Simulation summary

[TASK] MgZr2N in R3m, (11-20) surface, 9.8 Å film: E_vac − EF = 2.68 eV